{"formula": "gas-phase dissociation BEt2Cl⁻ → BEtCl + C2H5⁻", "xc": "ωB97M-V//ωB97X-D3(BJ)", "remark": "not checked against measurements; the ion is at best metastable", "dissociation energy at 0 K [eV]": 4.22}
{"formula": "SiH3(NMe2) adsorbed on Si(100)-(2×1), with one OH and one H on each dimer, and every OH on the same side of the row", "case": "coverage 0.85 per nm², intact", "xc": "RPA+rSE@PBEsol//r2SCAN+rVV10", "remark": "not checked against measurements", "adsorption energy (negative if bound) [eV]": -0.65}